{"compound": "alpha-Al2O3", "space_group": "No. 167", "system": "Sb atom occupying an Al lattice site (SbAl), charge -3, spin 1/2, about C1 symmetry, nucleus: Al with 6 O at 1.86 to 2.06 Å, 2.75 Å from the atom with the most spin", "method": "HSE06 hybrid DFT", "remark": "this charge is never the stable one; the isotropic part lacks core polarization", "smallest-magnitude principal value of the ²⁷Al hyperfine tensor [MHz]": 88.6, "²⁷Al principal hyperfine constant Aii (middle in magnitude) [MHz]": 89.1, "principal ²⁷Al hyperfine coupling of largest magnitude [MHz]": 114}
{"compound": "2H-AlN", "system": "Cl atom occupying a N lattice site (ClN), charge +1, spin 1/2, about Cs symmetry, nucleus: Al with 4 N at 1.90 to 1.93 Å and 1 Al at 2.59 Å, 2.59 Å from the atom with the most spin, mean of 2 alike", "method": "HSE06 hybrid DFT", "remark": "the isotropic part lacks core polarization", "smallest-magnitude principal value of the ²⁷Al hyperfine tensor [MHz]": -3.81, "²⁷Al principal hyperfine constant Aii (middle in magnitude) [MHz]": -3.94, "principal ²⁷Al hyperfine coupling of largest magnitude [MHz]": 23.8}